First-principles data

compound	space group	case	theory	remark	energy of formation [eV]
SrMnTeO6	No. 149	neutral point defect Sr_i, 27-atom supercell, elemental reference states	hybrid DFT (HSE06)	-	-3.1
YCuSi	No. 187	neutral point defect V_Si, 36-atom supercell, elemental reference states	hybrid DFT (HSE06)	doubtful: it includes the strain energy of another functional's geometry	2.3
LaPdNi3B	No. 191	neutral point defect Pd_La (18-fold site), 36-atom supercell, elemental reference states	r2SCAN+rVV10+SOC	doubtful: it includes the strain energy of another functional's geometry	1.5
Y4SnBi2	No. 122	neutral point defect C_i, 28-atom supercell, elemental reference states	AM05	doubtful: it includes the strain energy of another functional's geometry	1.2
Pm2O3	P-3m1	neutral O interstitial, 30-atom cell, Pm-rich	DFT (r2SCAN)	-	7.3
MgSe2	Pnnm	neutral Se-on-Mg antisite, 24-atom cell, Se-rich	DFT (PBEsol)	-	1.4
Cs2AgAs	Cmcm	neutral Cu interstitial, 32-atom cell, from the pure elements	hybrid DFT (HSE06)	doubtful: it includes the strain energy of another functional's geometry	2.0
Pb4Sn2Se5Te	No. 156	neutral point defect V_Pb (site 2 of 4), 36-atom supercell, elemental reference states	DFT (r2SCAN)	-	1.7